Computed values

MnAl in Pm-3m / PBEsol (remark: doubtful) / density of states within about 0.2 eV of the Fermi level 0.995 states/eV per atom / mean Fermi velocity 2.695 10⁵ m/s / spin polarisation near the Fermi level -82.62 %
K2Se in Fm-3m, on the lattice of K2S / LDA / static permittivity 5.1